DFT results

Within DD-r²SCAN, B_{Si} in Si (silicon) (energetically preferred configuration in each charge state) is found to have a diagonal component of the isotropic elastic dipole tensor, P_11 = P_22 = P_33 (charge state -1, E_F at VBM, positive for lattice expansion) of -11.1 eV.
the surface reaction Ta(CH3)2(NH2)Cl2(ads) + H(ads) → Ta(CH3)(NH2)Cl2(ads) + CH4(ads) on N-terminated ε-TaN(10-11) was studied in harmonic transition-state theory on rev-vdW-DF2 (remark: this method missed its lab check on barriers), where its log₁₀(k_1/s⁻¹), forward step, per site with θ = 1 for each adsorbed reactant, T = 200 °C equals -1.5, its log₁₀(k_1/s⁻¹), forward step, per site with θ = 1 for each adsorbed reactant, T = 300 °C equals 1.1, its log₁₀(k_1/s⁻¹), forward step, per site with θ = 1 for each adsorbed reactant, T = 400 °C equals 2.9 and its common logarithm of the rate constant of the back reaction in s⁻¹ per site, at 300 °C and unit coverages equals -1.7.
Within r²SCAN+rVV10, Pd_6/m-HfO2(-111) (clean surface) (remark: this method missed its lab check; reactions weren't searched for, so a lower one may exist) is found to have an energy difference E(surface bonds broken) − E(lowest intact form) of -0.19 eV.
An O atom (bonded to C, and to Zn of the surface) of intact adsorbed HCOOH on pristine am-InGaZnO4 surface (adsorbed at a surface density of 0.86 × 10¹⁴ per cm²) was studied in r²SCAN on r²SCAN+rVV10 geometries (remark: one small patch, and a learned potential made the glass; at best metastable, as a reacted form is lower), where its ground-state Bader charge of O equals -1.22 e.
orthorhombic Mg5In2 (Ibam, #72) (r2SCAN-optimized geometry with lattice parameters c < a < b) was studied in PBEsol, where its Fermi velocity averaged over the Fermi surface equals 8.76 ×10⁵ m/s.
Within RPBE//rev-vdW-DF2, CCCC on Si-terminated C54-TiSi2(111) (remark: the same calculation in rev-vdW-DF2 missed its lab check; the surface itself rearranges) is found to have a reaction energy of formation from gaseous CH4 and gaseous H2 of 8.28 eV.
Sr-doped polar orthorhombic Hf0.5Zr0.5O2 (Pca2₁) with Sr on 6.25% of cation sites and charge-compensating vacancies on 3.12% of O sites (zero pressure, one Hf15Zr15Sr2O62 SQS) was studied in LDA (remark: not checked against measurements), where its bulk modulus (Voigt–Reuss–Hill average) equals 209 GPa and its shear modulus (Voigt–Reuss–Hill average) equals 99 GPa.
Within LAK on r²SCAN geometries, Ge (Fd-3m) with As on 3.12% of the Ge sites (1.4×10²¹ cm⁻³) (periodic array of neutral dopants, at the undoped r2SCAN lattice, no spin-orbit coupling, conduction band edge taken at L) (remark: not checked against measurements) is found to have an E_F − E_C (rigid-band approximation, undoped host at the same electron concentration) of 0.487 eV and a DOS at the Fermi level in the rigid-band approximation (undoped host, same electron density) of 7.5e+21 per eV per cm³.
Within harmonic transition-state theory on rev-vdW-DF2, the dissociation of adsorbed CH2C(CH)OH into adsorbed CHC(CH)OH and H on Ni(111) (remark: this method missed its lab check on barriers) is found to have a decadic logarithm of the forward rate coefficient in s⁻¹ at 200 °C of 9.2, a decadic logarithm of the forward rate coefficient in s⁻¹ at 300 °C of 10.0, a decadic logarithm of the forward rate coefficient in s⁻¹ at 400 °C of 10.5 and a common logarithm of the rate constant of the back reaction in s⁻¹ per site, at 300 °C and unit coverages of 7.8.
L12 LaTl3 (Pm-3m) (r2SCAN structure) was studied in PBEsol + Boltzmann transport with a constant relaxation time (remark: the same calculation in r2SCAN missed its lab check on Hall coefficients for a constant mean free path; the mean Hall coefficient's sign depends on the scattering that is assumed), where its ordinary Hall coefficient for ω_cτ ≪ 1 at 295 K (R_H < 0 for electrons) equals -3.29 ×10⁻¹⁰ m³/C.
Within rev-vdW-DF2, the dissociation of adsorbed CHCHO into adsorbed C2H2 and O on Cu(111) is found to have a transition-state C–O bond length for the bond being broken of 1.95 angstrom, an imaginary frequency of the transition state (magnitude, rigid slab) of 430 cm-1, a total net Bader charge of the adsorbed species in the TS geometry of -1.08 e and a zero-point energy correction to the forward activation energy of -0.08 eV.
the gas-phase protolysis Rh(C2H4)2Cp + HI → Rh(C2H4)2I + CpH was studied in transition-state theory with Eckart tunneling on ωB97M-V//ωB97X-D3(BJ) (remark: this method missed its lab check on rates), where its log₁₀ of the rate coefficient in cm³ molecule⁻¹ s⁻¹ at 100 °C in the high-pressure limit equals -24.4, its log₁₀ of the rate coefficient in cm³ molecule⁻¹ s⁻¹ at 200 °C in the high-pressure limit equals -22.2, its log₁₀ of the rate coefficient in cm³ molecule⁻¹ s⁻¹ at 300 °C in the high-pressure limit equals -20.7 and its log₁₀ of the rate coefficient in cm³ molecule⁻¹ s⁻¹ at 400 °C in the high-pressure limit equals -19.7.
β-Ga2O3:Si (C2/m, [Si] = 6.3×10²⁰ cm⁻³, on 1.67% of Ga sites) (dopants: neutral and periodic, site neighbors: 4 O, lattice: undoped r2SCAN, SOC: off) was studied in LAK on r²SCAN geometries (remark: not checked against measurements), where its Fermi energy measured from the bottom of the conduction band in the dopant-free host with as many added electrons and a uniform neutralizing background equals 0.820 eV.
Within r²SCAN+rVV10, the reaction AlCl3(g) → AlCl2* + Cl* (dissociative adsorption; AlCl2 goes to the N atom and Cl to the Ga atom) at two bonded surface atoms (bare Ga and bare N) on bare GaN(11-20) (1.14 nm² supercell) (remark: charges from the smooth valence density) is found to have a total Bader charge of the atoms that came from the gas (at the transition state) of 0.23 e and a total Bader charge of the atoms that came from the gas (with the products adsorbed) of 0.30 e.
Within ωB97X-D3(BJ), gaseous GeMe2 (name: dimethylgermanium) (remark: a structure keeps a stray imaginary mode) is found to have a zero-point vibrational energy (ZPVE) of 1.928 eV.
Substitutional Y on the In site at the (111) intrinsic stacking fault in cubic InSb (indium antimonide) (F-43m, #216) (charge state 0, relative to its bulk site) was studied in r²SCAN (VASP) (remark: not checked against measurements), where its site energy ΔE in a hexagonal (h) stacking environment, 0.5 Å from the centre of the planar defect towards the cation-terminated face equals -0.110 eV, its segregation energy E_seg (negative if favourable) in locally hexagonal stacking, 3.3 Å from the fault centre on the anion-face side equals -0.067 eV, its E_site at d = 4.3 Å from the fault center (cation-face side, cubic layer) equals -0.052 eV and its segregation energy E_seg (negative if favorable) in locally cubic stacking, 7.1 Å from the fault center on the anion-face side equals 0.011 eV.
Within rev-vdW-DF2, the (001) face of tetragonal Al3Ta (tantalum trialuminide) (I4/mmm, #139) (outer planes as cut: Al2/AlTa/Al2/AlTa at depths of 0.0/2.1/4.3/6.4 Å, axes: 3.8 × 3.8 × 8.6 Å) (remark: not checked against measurements) is found to have an electron work function of 4.4 eV. Experimentally, Al3Ta (phase not stated) has a work function of 3 eV (1500 K, approximate).
the conversion of Si(NH2)3(NHCH3) and HF to CH3(NH2) and SiF(NH2)3 in an aqueous medium (in pure water, 1 M undissociated molecules, continuum solvation only) was studied in PBE0-D3(BJ)/SMD//B3LYP-D4 (remark: checked against only a few measurements; the continuum hydrates HF too weakly), where its ΔG_rxn at 25 °C equals -98.7 kJ mol⁻¹.
Within PBEsol on r²SCAN+rVV10 geometries, a perovskite (SrTiO3)_4 cell with 1 H inserted interstitially and Ga occupying 1 of the Ti positions (lowest-energy configuration found, zero stress, space group Pm, pseudocubic axes with a ≤ b ≤ c) (remark: not checked against measurements) is found to have an average BEC of Sr along a of 2.53 e, an average Born dynamical charge of Sr along b of 2.54 e, an avg. Sr Born effective charge (BEC, cc component) of 2.58 e, an average BEC of Ti along a of 6.58 e, an average Born dynamical charge of Ti along b of 6.47 e and an avg. Ti Born effective charge (BEC, cc component) of 5.89 e.
Within scalar-relativistic PBE0, an isolated neutral Ne–As atom pair (lowest electronic state found, relative to the separated-atom limit) (remark: not checked against measurements) is found to have a pair potential V(r) at r = 1.6 Å of 4.907 eV, a pair potential V(r) at r = 1.8 Å of 3.075 eV, a pair potential V(r) at r = 2 Å of 1.803 eV, a pair potential V(r) at r = 2.2 Å of 0.968 eV, a pair potential V(r) at r = 2.4 Å of 0.510 eV and a pair potential V(r) at r = 2.6 Å of 0.263 eV.
SiCl3N(C(CH3)(NCH(CH3)2))(CH(CH3)2)(ads) on CoSi2(110) with Co/Si surface termination was studied in RPBE//rev-vdW-DF2 (remark: the same calculation in rev-vdW-DF2 missed its lab check; a lower, chelated state may have been missed), where its binding energy to the surface (negative if bound) equals 1.10 eV and its E_f vs. CH4(g), NH3(g), SiH4(g), HCl(g) and H2(g) equals 7.23 eV.
Within r²SCAN+rVV10, Ba-substituted anatase TiO2 with 1 Ba on the Ti sublattice and 1 vacancy on the O sublattice per 8 f.u. (lowest-energy config. found, stress = 0, SG Cm) (remark: not checked against measurements; the anatase cell is probably only metastable; the anatase cell is partly reconstructed) is found to have a mean Ti–X distance (X = bonded atom) of 1.905 angstrom, a CN_eff(Ti) of 5.1, a mean Ba–X distance (X = bonded atom) of 2.708 angstrom and a CN_eff(Ba) of 6.9.
Within transition-state theory on rev-vdW-DF2//r²SCAN+rVV10, the etch step *WO2 + *Cl → WO2Cl(g) (the W is an adatom, and takes Cl from the terrace) on W(110) with 3.5×10¹⁴ Cl/cm² on its terrace (1.13 nm² surface cell) (remark: not checked against measurements; a higher saddle may lie on the way; the products lie above the transition state) is found to have a log10(k/s⁻¹) for barrier crossing at 25 °C of -2.1, a log10(k/s⁻¹) for barrier crossing at 250 °C of 4.4 and a log10(k/s⁻¹) for barrier crossing at 600 °C of 7.8.
Within HSE06, wurtzite-structure Al0.67Sc0.33N with 12.5% anion-site occupancy by oxygen and 4.17% charge-compensating metal-site vacancies (zero pressure, one Al30Sc16N42O6 SQS) is found to have a v_L along c at constant D of 8.52 km s⁻¹.
An ordered monolayer of the thiol C2H6S (R-SH → RS* + ½ H2, R = ethyl) on (111) face of bare gold was studied in rev-vdW-DF2 (remark: this kind of calculation missed its lab check; without the metal adatoms that real thiolates bind; without the herringbone reconstruction), where its energetically most favorable coverage on a per-molecule basis (out of 3.92, 4.58 and 5.49) equals 4.58 molecules/nm².
Ga_{P} in InP (indium phosphide) (μ_tot(q = +2) = 2 μB, μ_tot(q = +1) = 3 μB) was studied in HSE06 (remark: one charge is never the lowest (negative U); the same atoms are lower as another defect; the spin is unsure; such energies were too low in their lab check), where its vertical emission energy for radiative capture of an electron by the defect in charge state +2 equals 0.63 eV and its vertical valence-band-to-defect transition energy, initial charge +2 equals 0.72 eV.
the reaction Ru(CH3)F4* → RuF4* + CH3* on Al-terminated RuAl(100) was studied in r²SCAN+rVV10//rev-vdW-DF2 (remark: the same calculation in rev-vdW-DF2 missed its lab check; further bonds break past the saddle), where its activation energy from the adsorbed reactant equals 2.62 eV.
rhombohedral LiTaO3 (lithium tantalate) (R3c, #161) (LiNbO3 structure, under uniaxial tensile stress along [10-10]) was studied in r2SCAN, where its volumetric strain at a tensile strain of 10% equals 7.3 %.
Within transition-state theory on PBE0-D3(BJ) with Lindemann falloff, the gas-phase reaction Al(C2H5)2Cl → AlH(C2H5)Cl + C2H4 (remark: the same calculation in ωB97M-V missed its lab check on main-group rates; the saddle lies below the separated products) is found to have a base-10 logarithm of the reaction rate constant in s⁻¹ at 300 °C in N2 at 100 Pa of 0.5.
Within scalar-relativistic LDA, an isolated neutral C–S atom pair (lowest electronic state found, relative to the separated-atom limit) (remark: not checked against measurements) is found to have a pair potential V(r) at r = 0.07 Å of 12342.3 eV, a pair potential V(r) at r = 0.1 Å of 7310.6 eV, a pair potential V(r) at r = 0.125 Å of 5140.4 eV, a pair potential V(r) at r = 0.2 Å of 2309.8 eV, a pair potential V(r) at r = 0.25 Å of 1503.1 eV and a pair potential V(r) at r = 0.3 Å of 1011.0 eV.
Within r2SCAN, the (H_{i}–N_{S}) defect complex in 2H-molybdenum disulfide (P63/mmc, #194) (2H polytype, at the measured lattice, charge 0, atom: Mo with 1 N at 2.09 Å and 5 S at 2.40 to 2.41 Å, 2.1 Å from the defect) is found to have a ground-state Bader charge of Mo of 1.37 e and a shift in the QTAIM atomic charge of Mo from its value in the defect-free crystal of 0.11 e.
Al substituting for In near the a-HfO2/a-In3GaZn2O8 interface (distance from interface 1 into the amorphous In3GaZn2O8: 3.3 Å) was studied in r2SCAN (remark: one site in one model; a metastable level in HSE06; the glass itself may hold the carrier; includes a wider rearrangement of the stack; the same calculation in HSE06 missed its lab check), where its (+2/+1) charge transition level above the a-In3GaZn2O8 VBM equals 0.20 eV.